DFT results

tetragonal Ag4Ti5(001) [P4/nmm] by RPBE -> RPBE ΔE_ads(*Cl) -0.84 eV
Th3Ta2N7 [I4/mmm], (110) surface by DFT-r2SCAN -> surface energy 1.1 J/m²
Sc9V6C14 [C2/m], compare: mixture by DFT (LDA) -> band gap calculated within the local density approximation 0.00 eV
orthorhombic NaSiB6 [Cmce] by DD-r²SCANH -> calculated energy band gap 3.0 eV
monoclinic uranyl pyrovanadate [P21/c] by DFT-r2SCAN -> net spin moment 0.0 Bohr magnetons per atom
monoclinic Ti2TlRbO5(001) [C2/m] by DFT-r2SCAN -> surface energy 0.1 J/m²
tetragonal AlSr2O3F [P4/nmm] by G0W0 from r²SCAN -> calculated QP gap at the G0W0 level 6.25 eV
Cu2Cd5InS8 [P-42m] by DFT-r2SCAN (remark: the magnetic order is undecided) -> net spin moment 0.0 Bohr magnetons per atom
trigonal Zn2Bi6Te4Se2S5 [P-3m1] by r²SCAN+rVV10 -> shear modulus of elasticity 19 GPa, Young's modulus 48 GPa
tetragonal AlMg2TlTe4 [I-42m] by r²SCAN+rVV10 -> net spin moment 0.0 Bohr magnetons per atom
monoclinic Rh3ReW2 [P2/c] by DFT-r2SCAN -> electron-phonon resistivity at 300 K 14 μΩ-cm
AlSi2S [P-3m1] by G0W0 from r²SCAN -> calculated E_g,dir − E_g (G0W0, no excitonic effects) 0.74 eV
LiBeSb [P63mc] by DFT-r2SCAN -> volume 17 Å3/atom
orthorhombic Sn3SrSb4 [Pnma] by r²SCAN+rVV10 -> average vacancy-set energy 1.30 eV
tetragonal Sn3Pt2Mg [P42/mcm] by DFT-r2SCAN -> volume 22 Å3/atom
tetragonal Ir4ThCsGe4 [P4mm] by DFT-r2SCAN -> volume 22 Å3/atom
tetragonal BiTc3Zr4Sr [P4/nmm] by DFT-r2SCAN -> E_form -0.5 eV per atom
orthorhombic silicon(IV) oxide [Cmc21] by DFT-r2SCAN -> net spin moment 0.0 Bohr magnetons per atom
orthorhombic SnGaF7 [Imma] by DFT-r2SCAN -> volume 15 Å3/atom
rhombohedral vanadium(IV) sulfide [R-3m] by r²SCAN+rVV10 -> bulk modulus 30 GPa
monoclinic CdInO3H2F(001) [Cm] by r²SCAN+rVV10 (remark: may be polar) -> surface energy 0.8 J/m²
orthorhombic Mn2GeO6 [Pmma] by DFT-r2SCAN -> bulk modulus 255 GPa
cubic LaLi3N2 [Ia-3] by DFT-r2SCAN -> shear modulus of elasticity 30 GPa, Young's modulus 79 GPa
K2AgP [Cmcm] by DFT-HSE06 -> calculated minimum direct energy gap 1.94 eV, calculated E_gap with SO coupling 1.83 eV